First-principles data

At the WC level, a (1 0 1)-oriented IrNb surface (#123) (11.4 Å slab) (remark: doubtful: it includes the strain energy of another functional's geometry) shows a surface formation energy of 2.47 J/m^2.
According to HSE06, the neutral Cu interstitial in Ba2O6ReSr (#12) (30-atom host supercell) (remark: doubtful: a missing or small moment may come from starting with too little spin, or none) has a spin polarization near EF of 19.62 %, a net spin magnetic moment per cell of 0.936 μ_B and a maximum atom-resolved spin moment of 0.779 μ_B.
According to r²SCAN, GaIn5P6 (#5) has an atomic volume of 24.8 A^3/atom.
According to PBEsol, a neutral Si vacancy defect (site 2 of 5) in GeSi2 (#115) (in the silicon-rich limit, using a cell of 48 atoms) has a formation energy of 2.78 eV.